Calculated properties

Compound  Symmetry  Case  Theory  Remark  Result  lab value
CdTaNO2  P4mm, No. 99  -  PBEsol  doubtful  average high-frequency dielectric constant 8.583; polarization-averaged long-wavelength refractive index 2.930  -
orthorhombic KCNS  -  -  PBEsol  -  average high-frequency dielectric constant 2.958; polarization-averaged long-wavelength refractive index 1.720  refractive index = 1.66 (at 589 nm)
ZnAl4As4Te  R3m, No. 160  -  PBEsol  doubtful  average high-frequency dielectric constant 9.659; polarization-averaged long-wavelength refractive index 3.108  -
ordered Zn0.5Cd0.5Se2  P21/c, No. 14  -  PBEsol  doubtful  average high-frequency dielectric constant 13.29; polarization-averaged long-wavelength refractive index 3.646  -
ordered YSc0.5In0.5N2  Cmmm, No. 65  -  PBEsol  doubtful  average high-frequency dielectric constant 10.41; polarization-averaged long-wavelength refractive index 3.226  -
C3H9IPb  P21/m, No. 11  -  SG4  -  average high-frequency dielectric constant 3.669; polarization-averaged long-wavelength refractive index 1.915  -
ordered Ga0.25Al0.75P0.5Sb0.5  Amm2, No. 38  -  r²SCAN+D3(BJ)  doubtful  average high-frequency dielectric constant 9.663; polarization-averaged long-wavelength refractive index 3.109  -
ordered KTa0.5Nb0.5O3  Cm, No. 8  uniaxial strain ∥ [001]: -1%  r²SCAN+D3(BJ)-ATM  -  average high-frequency dielectric constant 4.856; polarization-averaged long-wavelength refractive index 2.204  KTa0.5Nb0.5O3 (alloy): refractive index = 2.275 (film, at 488 nm)
AlGeTe3  P-31m, No. 162  -  AK13  -  average high-frequency dielectric constant 8.967; polarization-averaged long-wavelength refractive index 2.994  -
HgGeTeO6  P312, No. 149  -  PBEsol  doubtful  average high-frequency dielectric constant 5.028; polarization-averaged long-wavelength refractive index 2.242  -
GaAl2As3  P3m1, No. 156  -  PBEsol  doubtful  average high-frequency dielectric constant 10.99; polarization-averaged long-wavelength refractive index 3.315  -
Cs2K2HfSe4  C222, No. 21  -  PBEsol  -  average high-frequency dielectric constant 2.982; polarization-averaged long-wavelength refractive index 1.727  -
CsH  Pm-3m, No. 221  -  LDA  -  average high-frequency dielectric constant 4.216; polarization-averaged long-wavelength refractive index 2.053; optical birefringence (extraordinary minus ordinary) 0.000  CsH (Fm-3m): refractive index = 1.28 (at 589 nm)
ordered LiMg0.5Cd0.5As  P-4m2, No. 115  -  PBEsol  doubtful  average high-frequency dielectric constant 10.61; polarization-averaged long-wavelength refractive index 3.257  -
ordered Mg0.5Cd0.25Zn0.25O  P3m1, No. 156  +2.4% (0001) biaxial strain, out-of-plane dimension fixed  PBEsol  doubtful  average high-frequency dielectric constant 4.515; polarization-averaged long-wavelength refractive index 2.125  -
Al2NP  R3m  -  AK13  doubtful  average high-frequency dielectric constant 6.115; polarization-averaged long-wavelength refractive index 2.473  -
SrSn2Te3  Immm, No. 71  -  EV93  doubtful  average high-frequency dielectric constant 20.09; polarization-averaged long-wavelength refractive index 4.482  -
B4 MgO  -  -  LDA  -  average high-frequency dielectric constant 3.041; polarization-averaged long-wavelength refractive index 1.744; optical birefringence (extraordinary minus ordinary) 0.031  MgO (Fm-3m): refractive index = 1.74 (at 589 nm); MgO (rocksalt, Fm-3m): electronic permittivity = 2.94
HfGe2Si3N8  Cc, No. 9  -  GAM  -  average high-frequency dielectric constant 4.758; polarization-averaged long-wavelength refractive index 2.181  -
BiSb3P4Se4  P1, No. 1  -  r²SCAN+D3(BJ)  doubtful  average high-frequency dielectric constant 10.85; polarization-averaged long-wavelength refractive index 3.294  -
SiBi4Te7  P-3m1, No. 164  -  EV93  doubtful  average high-frequency dielectric constant 29.29; polarization-averaged long-wavelength refractive index 5.412  -
Pb4SnSTe4  I4/mmm, No. 139  -  EV93  doubtful  average high-frequency dielectric constant 22.72; polarization-averaged long-wavelength refractive index 4.767  -
AlB4N5  I-4m2, No. 119  -  LDA  -  average high-frequency dielectric constant 4.709; polarization-averaged long-wavelength refractive index 2.170; optical birefringence (extraordinary minus ordinary) 0.003  -
Pb3Sc2O6  I4/mmm, No. 139  -  PBEsol  doubtful  average high-frequency dielectric constant 7.487; polarization-averaged long-wavelength refractive index 2.736  -
SrIn2CdCl6  R3, No. 146  -  HLE16  -  average high-frequency dielectric constant 2.900; polarization-averaged long-wavelength refractive index 1.703; optical birefringence (extraordinary minus ordinary) -0.023  -
KSnP  P63mc, No. 186  -  PBEsol  doubtful  average high-frequency dielectric constant 9.308; polarization-averaged long-wavelength refractive index 3.051  -
ordered In0.4Al0.6P0.2As0.8  Imm2, No. 44  (001) biaxial strain, ε = +3%  PBEsol  doubtful  average high-frequency dielectric constant 11.48; polarization-averaged long-wavelength refractive index 3.389  -
ordered Hg0.25Zn0.75S  P3m1, No. 156  (0001) biaxial strain, ε = -1%  PBEsol  doubtful  average high-frequency dielectric constant 7.061; polarization-averaged long-wavelength refractive index 2.657  -
Zn8SeTe7  Pmm2  -  PBEsol  doubtful  average high-frequency dielectric constant 8.959; polarization-averaged long-wavelength refractive index 2.993  -
C4H7I2NS2  Cc, No. 9  uniaxial strain ∥ [010]: +2.4%  r²SCAN+D3(BJ)  -  average high-frequency dielectric constant 3.567; polarization-averaged long-wavelength refractive index 1.889  -
CuAgPO3  Pc  -  PBEsol  doubtful  average high-frequency dielectric constant 5.089; polarization-averaged long-wavelength refractive index 2.256  -
Al4NPAs2  P-4m2, No. 115  -  PBEsol  doubtful  average high-frequency dielectric constant 9.851; polarization-averaged long-wavelength refractive index 3.139  -